Calculated properties

At the DFT-HSE06 level, Li₂Nb₂Se₃S [P3m1, trigonal] ([112̄0] axis strained uniaxially by +1.5%) shows a lowest optical phonon at the zone centre (negative if imaginary) of 47.26 cm⁻¹.
At the DFT-HSE06 level, ZrTaPt [P4/nmm] shows a formation energy of -0.59 eV/atom.